Relaxed structures from a DFT study of an As vacancy near the interface of Al2O3 on Ga-terminated GaAs(001)

They can include metastable forms and reference structures, such as a clean host or a free molecule. Learned potentials proposed many of the starting structures, and made any amorphous part.

A periodic cell (Al56As47Ga56H2O95, charge +3), relaxed in HSE06:
256
Lattice="11.3358 0 0 0 11.3358 0 -0.0466 0.1965 31.2178" pbc="T T T"
O 1.786 4.135 0.238
Ga 8.68 8.709 0.173
Ga 2.583 8.838 0.244
Ga 8.17 2.755 0.277
Ga 5.801 5.524 0.348
Ga 0.144 11.274 0.325
Ga 5.271 0.489 0.491
Ga 2.884 2.927 0.966
As 9.818 4.312 1.414
As 1.264 7.173 1.495
As 7.07 7.295 1.508
As 4.106 10.08 1.726
As 9.9 10.084 1.758
As 1.347 1.37 1.924
As 6.962 1.483 1.898
As 4.375 4.465 1.982
Ga 8.463 5.773 2.929
Ga 11.231 2.998 3.005
Ga 5.619 8.637 3.02
Ga 2.698 5.872 3.051
Ga 11.303 8.564 3.063
Ga 8.459 0.076 3.21
Ga 2.79 0.048 3.307
Ga 5.71 2.999 3.351
As 9.854 1.599 4.535
As 1.332 4.384 4.478
As 9.849 7.165 4.466
As 4.169 7.259 4.492
As 4.207 1.545 4.635
As 7.14 4.474 4.598
As 1.322 9.965 4.603
As 7.006 9.999 4.559
Ga 11.267 0.142 5.935
Ga 5.596 5.842 5.923
Ga 11.269 5.794 5.913
Ga 8.457 8.582 5.927
Ga 5.635 0.124 5.998
Ga 2.743 2.987 5.953
Ga 8.485 3.001 5.995
Ga 2.787 8.624 5.989
As 1.347 1.548 7.391
As 7.046 1.578 7.395
As 4.187 4.401 7.363
As 9.888 4.409 7.413
As 1.345 7.203 7.376
As 7.017 7.227 7.391
As 9.863 10.043 7.361
As 4.191 10.062 7.404
Ga 2.783 0.15 8.812
Ga 8.471 0.147 8.767
Ga 5.603 2.989 8.794
Ga 11.276 2.972 8.804
Ga 2.76 5.801 8.776
Ga 8.445 5.822 8.801
Ga 5.606 8.655 8.795
Ga 11.293 8.65 8.797
As 9.866 1.549 10.229
As 1.349 4.402 10.215
As 7.014 4.425 10.235
As 4.159 7.241 10.204
As 9.867 7.244 10.246
As 7.032 10.09 10.187
As 4.195 1.565 10.255
As 1.398 10.045 10.27
Ga 5.691 0.176 11.638
Ga 11.305 0.156 11.637
Ga 2.747 3 11.622
Ga 8.432 2.983 11.611
Ga 5.546 5.843 11.615
Ga 8.438 8.715 11.604
Ga 11.3 5.824 11.651
Ga 2.783 8.589 11.707
As 9.851 4.409 13.017
As 7.018 7.255 13.03
As 9.867 10.068 13.035
As 1.387 1.581 13.069
As 7.013 1.625 13.089
As 4.151 4.433 13.05
As 4.301 10.03 13.103
As 1.372 7.194 13.196
Ga 8.49 0.224 14.432
Ga 11.284 3.049 14.448
Ga 2.89 0.202 14.457
Ga 5.589 3.102 14.487
Ga 8.329 5.696 14.451
Ga 11.135 8.584 14.495
Ga 2.725 5.659 14.596
As 5.779 8.696 14.619
As 1.333 10.118 15.658
As 9.811 1.711 15.842
As 4.102 1.705 15.948
As 6.664 4.729 15.9
As 9.687 7.126 15.906
H 3.789 6.5 16
Ga 7.336 10.09 15.956
As 1.316 4.34 16.063
Ga 4.884 7.571 16.758
Ga 8.085 3.118 16.91
Ga 0.06 0.323 17.022
Ga 5.853 0.488 17.194
Ga 0.022 6.025 17.405
Ga 7.944 8.234 17.548
Ga 2.059 9.02 17.645
Ga 2.392 2.689 17.675
O 6.974 1.825 17.883
O 0.665 7.777 17.948
O 3.84 8.595 17.921
O 6.246 7.493 18.077
O 1.243 1.245 18.216
O 11.09 10.442 18.438
O 8.68 3.72 18.519
O 4.844 11.153 18.624
Al 10.864 8.758 18.887
O 2.982 3.838 18.974
O 11.232 5.067 18.966
O 9.231 8.051 18.96
O 2.227 10.051 19.243
Al 7.577 2.376 19.506
Al 3.982 9.728 19.491
Al 1.018 11.343 19.613
Al 10.035 3.821 19.709
Al 5.85 7.527 19.892
Al 5.262 0.675 20.089
O 6.388 3.672 20.103
O 9.198 2.207 20.237
Al 4.415 3.933 20.161
Al 1.343 4.737 20.195
O 4.914 5.85 20.194
O 6.964 0.703 20.288
O 0.385 3.135 20.349
O 1.846 6.571 20.288
O 7.372 6.764 20.427
O 6.268 9.29 20.438
O 4.181 8.228 20.634
O 11.26 8.568 20.608
O 4.37 2.095 20.678
Al 8.835 7.667 20.712
Al 7.276 5.048 20.849
O 10.892 11.238 20.82
O 9.066 4.783 20.932
O 1.839 0.867 21.02
Al 3.454 6.534 20.979
O 4.266 10.848 21.057
O 3.021 4.584 21.284
O 8.768 9.327 21.276
Al 7.406 10.502 21.256
Al 9.756 1.112 21.393
Al 0.523 7.029 21.435
Al 0.916 2.207 21.718
O 0.307 5.24 21.688
Al 10.435 9.769 21.685
Al 3.407 1.037 21.766
O 9.887 7.053 22.071
Al 5.064 9.286 22.102
O 8.566 0.263 22.256
O 6.761 5.149 22.54
Al 9.996 5.191 22.458
O 10.771 1.859 22.634
O 3.573 6.65 22.792
O 6.454 10.335 22.831
O 2.156 2.702 22.872
O 6.053 7.864 22.934
O 1.024 7.646 23.015
Al 2.93 4.383 23.055
O 6.666 2.082 23.286
Al 5.374 6.18 23.293
O 4.032 0.751 23.371
O 9.015 3.815 23.377
O 3.665 9.366 23.351
O 10.785 9.677 23.385
Al 7.228 3.757 23.562
O 4.59 4.419 23.573
Al 7.669 0.34 23.798
Al 2.619 7.906 23.781
Al 10.652 7.557 23.898
Al 9.849 2.423 24.054
O 10.654 5.767 24.062
Al 7.115 8.858 24.06
O 1.529 0.631 24.288
Al 5.323 1.543 24.275
Al 3.111 10.835 24.383
O 8.252 10.149 24.543
Al 0.43 10.613 24.534
O 2.026 4.406 24.588
Al 1.539 2.529 24.665
O 8.82 7.779 24.688
O 8.771 1.357 24.875
O 11.164 3.045 24.999
O 5.289 6.292 25.033
O 1.844 9.602 24.969
O 6.438 0.476 25.23
O 6.769 4.179 25.187
O 4.589 2.621 25.425
Al 4.972 4.442 25.365
O 2.344 7.138 25.45
Al 10.866 4.764 25.456
Al 9.494 9.363 25.509
O 11.062 8.159 25.591
O 6.087 8.938 25.579
O 10.636 10.748 25.856
O 4.015 11.359 25.858
Al 2.249 5.431 26.048
Al 1.375 8.418 26.242
Al 5.838 7.315 26.32
O 2.017 2.255 26.403
O 9.378 5.109 26.357
Al 5.664 10.501 26.38
Al 7.8 1.133 26.461
Al 8.945 7.078 26.527
Al 3.695 1.681 26.577
O 3.781 4.849 26.632
Al 7.579 4.551 26.74
O 0.631 5.216 26.762
O 7.318 6.486 26.794
O 7.923 2.768 27.057
O 8.879 8.892 27.097
O 4.618 7.227 27.577
Al 10.541 11.066 27.588
O 6.694 11.463 27.621
O 9.08 0.672 27.824
Al 0.856 2.282 27.813
O 6.053 4.515 27.835
O 2.098 9.007 27.752
O 4.823 9.83 27.836
O 10.671 3.154 28.016
O 9.92 6.898 28.018
O 0.696 0.539 28.055
Al 10.376 5.16 28.138
O 4.355 1.64 28.182
Al 4.515 5.534 28.263
Al 3.75 8.523 28.398
Al 9.011 2.649 28.452
O 11.016 9.676 28.533
O 8.619 4.503 28.77
Al 9.66 8.534 28.781
Al 4.833 11.291 28.783
Al 1.431 10.341 28.936
O 2.997 5.415 29.044
O 1.877 2.841 29.129
Al 7.698 11.447 29.236
Al 6.945 4.858 29.32
O 3.033 11.287 29.299
Al 3.154 1.716 29.519
O 0.089 5.341 29.605
O 8.429 9.835 29.725
Al 1.718 4.593 29.778
O 5.665 6.023 29.753
O 8.288 1.846 29.9
O 3.515 8.5 30.074
O 6.012 11.447 30.092
H 10.776 0.985 30.418
O 9.79 7.725 30.491
O 1.184 10.159 30.723
O 3.952 1.984 31.044
O 6.923 4.254 30.962
Ga 10.866 6.266 31.155

A periodic cell (Al56As47Ga56H2O95, charge -1), relaxed in HSE06:
256
Lattice="11.3358 0 0 0 11.3358 0 -0.0466 0.1965 31.2178" pbc="T T T"
O 1.773 4.129 0.224
Ga 8.675 8.707 0.174
Ga 8.166 2.767 0.294
Ga 2.577 8.846 0.251
Ga 0.137 11.282 0.327
Ga 5.798 5.53 0.355
Ga 5.264 0.5 0.5
Ga 2.873 2.932 0.972
As 9.809 4.324 1.409
As 1.253 7.184 1.489
As 7.062 7.301 1.502
As 4.092 10.095 1.719
As 9.89 10.09 1.745
As 1.334 1.377 1.918
As 6.949 1.494 1.898
As 4.36 4.474 1.975
Ga 8.451 5.779 2.948
Ga 11.216 3.003 3.015
Ga 5.602 8.65 3.019
Ga 2.685 5.882 3.061
Ga 11.287 8.572 3.075
Ga 8.444 0.077 3.212
Ga 2.772 0.057 3.318
Ga 5.689 3.006 3.363
As 9.829 1.609 4.517
As 1.31 4.397 4.464
As 9.832 7.172 4.465
As 4.147 7.283 4.469
As 6.983 10.006 4.54
As 4.182 1.558 4.635
As 7.116 4.485 4.593
As 1.301 9.974 4.6
Ga 11.235 0.152 5.94
Ga 11.251 5.797 5.932
Ga 5.568 5.87 5.92
Ga 8.42 8.589 5.934
Ga 5.612 0.127 6.005
Ga 2.714 3.006 5.966
Ga 8.458 3 6.002
Ga 2.766 8.63 6.001
As 4.146 4.454 7.334
As 9.814 10.057 7.333
As 1.308 1.566 7.369
As 7.013 1.584 7.383
As 9.858 4.408 7.399
As 1.325 7.212 7.37
As 6.981 7.238 7.383
As 4.173 10.064 7.394
Ga 8.422 0.139 8.788
Ga 2.75 0.16 8.795
Ga 5.561 3.035 8.76
Ga 11.237 2.973 8.823
Ga 2.741 5.834 8.821
Ga 8.405 5.814 8.805
Ga 5.575 8.659 8.832
Ga 11.242 8.66 8.78
As 9.814 1.55 10.224
As 4.139 1.636 10.162
As 1.303 4.417 10.204
As 6.971 4.418 10.215
As 9.817 7.248 10.199
As 4.135 7.268 10.249
As 1.339 10.064 10.194
As 6.989 10.1 10.207
Ga 11.279 0.146 11.626
Ga 5.583 0.254 11.577
Ga 2.713 3.017 11.623
Ga 8.355 2.954 11.641
Ga 11.236 5.84 11.645
Ga 8.407 8.681 11.628
Ga 5.559 5.853 11.663
Ga 2.73 8.698 11.717
As 4.106 4.429 13.028
As 9.781 4.4 13.001
As 9.873 10.046 13.001
As 4.21 10.195 12.983
As 1.301 1.617 13.053
As 6.958 1.577 13.097
As 1.319 7.188 13.12
As 7.029 7.242 13.069
Ga 2.857 0.279 14.406
Ga 8.365 11.33 14.431
Ga 11.168 3.021 14.465
Ga 5.508 3.074 14.487
Ga 8.306 5.678 14.479
Ga 11.105 8.523 14.492
Ga 2.725 5.736 14.582
As 5.466 8.494 14.573
As 1.365 10.075 15.626
H 3.526 6.568 15.674
As 9.726 1.562 15.789
As 6.644 4.654 15.918
As 9.672 7.073 15.95
Ga 7.06 9.987 15.916
As 4.05 1.709 16.001
As 1.256 4.32 15.989
Ga 8.026 2.979 16.881
Ga 5.15 7.521 16.917
Ga 0.066 0.28 16.981
Ga 5.794 0.338 17.067
Ga 0.025 5.964 17.326
Ga 8.047 8.341 17.473
Ga 2.365 2.741 17.567
Ga 2.141 8.935 17.585
O 6.87 1.776 17.941
O 0.723 7.727 17.938
O 3.868 8.476 18.048
O 1.222 1.253 18.195
O 6.453 7.558 18.301
O 8.692 3.63 18.489
O 11.101 10.433 18.452
O 4.81 11.069 18.62
Al 10.944 8.732 18.861
O 2.92 3.852 19.001
O 11.25 5.045 18.959
O 9.313 8.063 18.992
O 2.218 10.024 19.238
Al 7.588 2.363 19.48
Al 3.954 9.68 19.465
Al 1.043 11.349 19.552
Al 10.044 3.8 19.674
Al 5.321 0.638 19.988
Al 5.962 7.561 19.992
O 6.418 3.667 20.134
Al 4.436 3.907 20.144
Al 1.394 4.696 20.111
O 7 0.671 20.336
O 9.193 2.21 20.28
O 5.007 5.846 20.257
O 1.915 6.545 20.288
O 0.387 3.115 20.365
O 4.416 2.059 20.619
O 7.444 6.782 20.604
O 0.006 8.561 20.615
O 6.342 9.283 20.593
Al 8.908 7.699 20.704
O 4.235 8.228 20.705
O 10.939 11.256 20.838
O 9.094 4.769 20.934
Al 7.291 5.051 20.872
O 1.885 0.859 21.022
Al 3.521 6.52 20.972
O 4.328 10.825 21.061
O 3.097 4.567 21.297
O 8.84 9.348 21.327
Al 7.461 10.515 21.302
Al 9.786 1.112 21.402
Al 0.594 7.013 21.413
Al 3.487 0.974 21.691
Al 0.951 2.192 21.711
O 0.371 5.233 21.688
Al 10.52 9.765 21.664
O 9.955 7.059 22.083
Al 5.105 9.303 22.089
O 8.606 0.288 22.308
Al 10.052 5.191 22.423
O 6.775 5.134 22.581
O 10.809 1.843 22.66
O 3.595 6.63 22.814
O 2.122 2.752 22.902
O 6.492 10.356 22.906
O 1.07 7.643 23.016
O 6.059 7.871 22.999
Al 2.933 4.407 23.052
O 6.693 2.089 23.313
Al 5.398 6.175 23.305
O 4.035 0.78 23.356
O 9.05 3.818 23.398
O 3.691 9.38 23.369
O 10.82 9.677 23.388
Al 7.267 3.758 23.579
O 4.588 4.414 23.611
Al 7.685 0.347 23.819
Al 2.663 7.902 23.767
Al 10.687 7.557 23.861
Al 9.873 2.416 24.051
O 10.682 5.768 24.059
Al 7.122 8.893 24.069
O 1.548 0.646 24.301
Al 5.331 1.559 24.265
Al 3.124 10.853 24.365
Al 0.451 10.63 24.525
O 2.027 4.437 24.606
O 8.271 10.167 24.599
Al 1.545 2.55 24.651
O 8.843 7.784 24.699
O 8.787 1.373 24.904
O 11.173 3.04 25.029
O 1.86 9.627 24.977
O 5.308 6.286 25.057
O 6.79 4.179 25.206
O 6.443 0.498 25.252
O 4.613 2.622 25.444
Al 4.987 4.444 25.377
Al 10.888 4.766 25.446
O 2.376 7.156 25.46
Al 9.531 9.358 25.501
O 11.086 8.155 25.583
O 6.105 8.95 25.609
O 10.665 10.749 25.859
O 4.023 11.365 25.855
Al 2.263 5.448 26.051
Al 1.394 8.436 26.224
Al 5.86 7.323 26.325
O 2.029 2.266 26.399
O 9.398 5.111 26.359
Al 5.671 10.517 26.382
Al 7.808 1.143 26.466
Al 8.97 7.087 26.512
Al 3.7 1.682 26.571
O 3.79 4.857 26.649
Al 7.598 4.56 26.75
O 0.642 5.223 26.772
O 7.343 6.498 26.809
O 7.925 2.774 27.08
O 8.909 8.902 27.098
O 4.634 7.243 27.584
Al 10.546 11.067 27.585
O 6.697 11.475 27.637
O 2.103 9.018 27.747
O 9.089 0.675 27.828
Al 0.861 2.291 27.796
O 6.063 4.53 27.84
O 4.826 9.847 27.84
O 0.701 0.549 28.049
O 10.677 3.158 28.023
O 9.94 6.907 28.008
Al 10.396 5.171 28.124
O 4.36 1.653 28.18
Al 4.526 5.547 28.267
Al 3.755 8.539 28.395
Al 9.018 2.658 28.465
O 11.024 9.686 28.54
O 8.627 4.518 28.769
Al 9.669 8.54 28.778
Al 4.846 11.309 28.783
Al 1.437 10.35 28.935
O 1.883 2.854 29.111
O 3.011 5.426 29.058
Al 7.704 11.456 29.244
Al 6.954 4.875 29.323
O 3.036 11.3 29.287
Al 3.154 1.727 29.514
O 0.098 5.353 29.595
O 8.428 9.842 29.719
Al 1.722 4.602 29.771
O 5.674 6.04 29.752
O 8.292 1.852 29.904
O 3.503 8.512 30.066
O 6.015 11.457 30.097
H 10.781 0.98 30.398
O 9.785 7.727 30.478
O 1.189 10.174 30.716
O 3.95 1.998 31.033
O 6.915 4.254 30.953
Ga 10.868 6.268 31.16

A periodic cell (Al56As47Ga56H2O95, charge -2, net moment 1 μB), relaxed in HSE06:
256
Lattice="11.3358 0 0 0 11.3358 0 -0.0466 0.1965 31.2178" pbc="T T T"
O 1.729 4.074 0.225
Ga 8.662 8.698 0.152
Ga 2.567 8.834 0.232
Ga 8.165 2.744 0.261
Ga 5.803 5.49 0.33
Ga 0.125 11.261 0.318
Ga 5.261 0.474 0.479
Ga 2.853 2.902 0.978
As 9.805 4.296 1.384
As 1.251 7.16 1.469
As 7.059 7.265 1.478
As 4.092 10.063 1.702
As 9.883 10.058 1.735
As 1.325 1.336 1.919
As 6.951 1.464 1.87
As 4.358 4.442 1.954
Ga 8.445 5.738 2.933
Ga 11.201 2.963 3.007
Ga 2.678 5.845 3.048
Ga 5.596 8.603 3.005
Ga 11.279 8.53 3.066
Ga 8.429 0.038 3.203
Ga 5.679 2.962 3.347
Ga 2.768 11.345 3.312
As 1.307 4.349 4.45
As 9.817 1.563 4.508
As 9.829 7.121 4.452
As 4.145 7.231 4.46
As 6.976 9.952 4.527
As 4.178 1.508 4.623
As 7.112 4.436 4.576
As 1.299 9.922 4.592
Ga 11.22 0.093 5.935
Ga 11.243 5.739 5.927
Ga 5.564 5.807 5.919
Ga 8.412 8.528 5.931
Ga 5.598 0.068 6
Ga 2.701 2.943 5.963
Ga 8.444 2.948 6.001
Ga 2.765 8.574 5.999
As 4.154 4.369 7.328
As 9.807 9.992 7.328
As 1.288 1.502 7.364
As 7.008 1.513 7.372
As 9.85 4.349 7.396
As 1.323 7.15 7.358
As 6.975 7.172 7.381
As 4.162 10.009 7.396
Ga 2.702 0.075 8.806
Ga 8.409 0.069 8.794
Ga 5.555 2.935 8.777
Ga 11.205 2.892 8.834
Ga 8.393 5.74 8.821
Ga 2.75 5.762 8.797
Ga 5.585 8.612 8.834
Ga 11.244 8.593 8.78
As 9.803 1.448 10.248
As 4.122 1.518 10.166
As 1.31 4.338 10.168
As 6.985 4.298 10.223
As 4.137 7.202 10.215
As 9.811 7.198 10.191
As 1.286 10.002 10.23
As 7.01 10.024 10.226
Ga 5.534 0.112 11.609
Ga 2.676 2.905 11.598
Ga 5.609 5.811 11.605
Ga 11.226 5.751 11.589
Ga 8.322 2.796 11.7
Ga 2.717 8.61 11.694
Ga 8.471 8.641 11.691
Ga 11.169 11.339 11.742
As 4.084 4.402 12.895
As 9.843 4.259 12.952
As 6.982 7.251 13.02
As 4.213 10.002 13.039
As 1.292 1.506 13.06
As 1.247 7.147 13.078
As 6.874 1.421 13.166
As 9.659 10.117 13.26
Ga 8.45 5.755 14.245
Ga 5.367 2.965 14.335
Ga 2.852 0.158 14.408
Ga 2.748 5.727 14.431
Ga 11.174 2.895 14.516
Ga 11.234 8.701 14.468
Ga 5.948 8.969 14.647
Ga 7.616 11.101 15.049
As 6.908 4.423 15.552
As 4.204 7.229 15.662
As 1.544 9.987 15.806
As 9.68 1.492 15.872
As 1.377 4.262 15.912
As 9.785 7.023 15.864
As 4.049 1.677 15.963
Ga 6.096 0.601 16.924
Ga 0.066 0.17 16.973
Ga 8.261 3.152 17.038
Ga 5.535 5.773 17.031
Ga 0.236 5.954 17.193
Ga 2.816 8.305 17.308
Ga 2.307 2.651 17.559
Ga 8.543 6.544 17.897
O 1.083 7.582 17.88
O 7.016 2.102 18.027
O 6.704 6.988 17.979
H 4.876 4.795 18.145
O 1.198 1.204 18.195
O 5.088 11.125 18.242
O 8.772 4.575 18.289
O 11.052 10.327 18.42
O 4.217 8.318 18.731
Al -0.023 8.63 18.812
O 11.306 5.082 18.853
O 9.748 7.607 18.996
O 2.723 3.731 19.107
O 2.025 9.931 19.428
Al 5.958 7.689 19.515
Al 0.981 11.332 19.535
Al 7.268 2.3 19.735
Al 9.939 4.088 19.651
Al 5.205 0.379 19.793
Al 4.348 3.675 20.031
Al 1.296 4.701 20.01
Al 3.536 9.372 19.957
O 9.009 2.424 20.091
O 6.277 3.75 20.217
O 6.849 0.625 20.327
O 2.037 6.423 20.343
O 7.546 6.965 20.315
O 4.397 1.902 20.423
O 0.227 3.174 20.36
O 5.269 6.246 20.411
Al 9.076 7.672 20.648
O 0.061 8.564 20.646
O 6.158 9.22 20.551
O 10.848 11.378 20.712
Al 7.008 5.347 20.82
O 8.983 4.949 20.932
O 1.832 0.912 21.021
O 4.205 10.775 20.97
Al 3.65 6.47 21.078
O 8.85 9.388 21.067
Al 9.7 1.274 21.223
Al 7.402 10.445 21.221
O 3.51 4.57 21.327
O 3.752 8.277 21.327
Al 0.725 7.047 21.405
Al 10.495 9.862 21.547
Al 3.464 0.954 21.618
O 0.275 5.322 21.586
Al 0.901 2.256 21.672
O 8.564 0.34 22.148
O 9.903 7.163 22.175
Al 5.11 9.179 22.205
Al 9.979 5.291 22.407
O 10.72 1.902 22.562
O 6.789 5.261 22.585
O 2.094 2.883 22.819
O 6.516 10.309 22.841
O 3.599 6.434 22.985
O 1.133 7.664 23.021
Al 3.108 4.455 23.069
O 6.071 7.851 23.101
O 4.033 0.833 23.303
O 6.699 2.141 23.25
O 10.841 9.765 23.276
O 9.029 3.89 23.359
Al 5.44 6.159 23.411
Al 7.237 3.83 23.532
O 3.786 9.402 23.584
Al 7.698 0.362 23.718
O 4.733 4.324 23.724
Al 2.744 7.886 23.745
Al 10.736 7.602 23.807
Al 9.853 2.479 23.986
O 10.71 5.814 24.035
Al 7.179 8.863 24.114
O 1.539 0.737 24.23
Al 5.34 1.626 24.223
Al 3.117 10.907 24.385
O 8.311 10.198 24.518
Al 0.425 10.722 24.451
Al 1.561 2.625 24.589
O 2.109 4.458 24.594
O 8.787 7.816 24.727
O 8.786 1.4 24.823
O 11.177 3.091 24.953
O 1.807 9.752 24.995
O 6.449 0.5 25.166
O 6.875 4.226 25.199
O 5.337 6.28 25.155
Al 10.904 4.804 25.407
O 4.716 2.617 25.524
Al 5.074 4.436 25.506
O 2.38 7.214 25.459
O 11.075 8.209 25.523
Al 9.535 9.393 25.479
O 6.164 8.97 25.649
O 10.651 10.799 25.809
O 4.021 11.415 25.856
Al 2.285 5.489 26.023
Al 1.388 8.509 26.178
O 9.431 5.152 26.337
Al 5.668 10.551 26.344
Al 7.81 1.161 26.39
O 2.038 2.299 26.357
Al 5.895 7.354 26.384
Al 8.983 7.128 26.505
Al 3.704 1.715 26.577
Al 7.662 4.584 26.747
O 3.77 4.869 26.687
O 0.661 5.244 26.737
O 7.377 6.53 26.877
O 7.943 2.779 27.035
O 8.933 8.949 27.087
Al 10.553 11.09 27.54
O 4.633 7.264 27.607
O 6.703 11.503 27.579
O 2.093 9.045 27.727
O 9.094 0.691 27.784
Al 0.872 2.311 27.752
O 6.049 4.538 27.772
O 4.817 9.874 27.809
O 0.705 0.571 28.014
O 10.685 3.175 27.98
O 9.982 6.943 27.981
Al 10.425 5.197 28.079
O 4.347 1.671 28.194
Al 4.503 5.566 28.278
Al 9.031 2.648 28.416
Al 3.741 8.571 28.372
O 11.026 9.72 28.517
O 8.613 4.526 28.7
Al 9.681 8.567 28.764
Al 4.823 11.323 28.765
Al 1.427 10.367 28.916
O 1.877 2.86 29.088
O 3.022 5.426 29.123
Al 7.701 11.463 29.194
Al 6.942 4.858 29.271
O 3.021 11.306 29.276
Al 3.135 1.73 29.515
O 0.095 5.35 29.575
O 5.677 6.018 29.729
O 8.426 9.85 29.696
Al 1.713 4.59 29.78
O 8.298 1.851 29.861
O 3.502 8.528 30.044
O 6.013 11.458 30.059
H 10.774 0.965 30.39
O 9.783 7.732 30.454
O 1.18 10.162 30.697
O 6.912 4.221 30.898
O 3.935 1.975 31.035
Ga 10.856 6.262 31.142
